[DFT (r2SCAN)] N_O defect in amorphous InGaZnO4, charge 0, with N bonded to Ga at 1.90 Å, Zn at 1.94 Å, In at 2.19 Å (remark: a learned potential made the glass): Bader charge of that N = -1.18 e
[DFT (r2SCAN)] substitutional N at the O site in a-InGaZnO with In:Ga:Zn = 3:2:1, charge 0, with N bonded to Ga at 2.03 Å, In at 2.12 Å, Ga at 2.15 Å, In at 2.19 Å (remark: a learned potential made the glass): Bader charge of that N = -1.19 e